Ca₃GeN (space group Pm3̄m), wavelength: 633, thickness: 10 | PBEsol | yellowness b*: -15 | chroma C*: 18 | share of sunlight that a flat surface absorbs: 66 % | transmittance of daylight through a film 10 nm thick: 74 % | width of the hyperbolic range of photon energy: 0.00 eV | contrast of the reflectance between polarisations at 633 nm: 0 points
Mn₆AlSi (space group C2/m), wavelength: 633, thickness: 10 | r2SCAN | yellowness b*: 2 | chroma C*: 2 | share of sunlight that a flat surface absorbs: 43 % | transmittance of daylight through a film 10 nm thick: 20 % | width of the hyperbolic range of photon energy: 0.00 eV | contrast of the reflectance between polarisations at 633 nm: 4 points